First-principles data

According to r2SCAN, Ti2Ag [No. 10] (remark: doubtful) has a total magnetic moment per atom of 0.77 μB per atom. At the optB88-vdW level, the (100) surface plane of CaLa5Au6 [No. 71] (7.9 Å film) shows an average DOS within approximately ±0.2 eV of the Fermi level of 0.850 states/eV per atom. According to TASK, Th3P4-type Th3As4 has an E_onset (α = 10 μm⁻¹) of 1.464 eV, a reflectance at 589 nm of 40.77 %, a RI at 589 nm of 3.912, an absorption index k at 589 nm of 1.514, a RI at 193 nm of 2.123 and an absorption index k at 193 nm of 2.164. At the r2SCAN level, a neutral Si vacancy (V_Si) in Ir7Si [No. 225] (32-atom cell) shows an average outward breathing displacement of the defect's nearest neighbours of 0.006 angstrom and a largest displacement magnitude among host-lattice atoms of 0.006 angstrom.